Calculated properties

With PBEsol, we obtain for the band of the antisymmetric C-H stretch of CH3 bonded to Si (4 modes per cell) at the reacting site after the step O-H* + SiMe2(NMe2)2 → O-SiMe2(NMe2)* + HNMe2 on α-cristobalite SiO2(101) with 4.9 single silanols per nm² (1.6 nm² cell) (remark: not checked against measurements; the product may have lower forms; rough, from few k-points) an in-plane IR intensity per cell (x + y) of 10 km/mol.
With rev-vdW-DF2, we obtain for the band of the scissor of GeH2 bonded to two Si (one mode per cell) at the reacting site before the step Cl* + H* → HCl(g) (with one atom from each of two neighbouring top atoms that aren't dimerised (GeH-Cl and GeH-H); each site atom also has an outer H) on otherwise H-terminated Si(001)-2×1 (lateral cell size 2.4 nm²) (remark: not checked against measurements) an infrared intensity per cell for polarization perpendicular to the surface of 13 km/mol.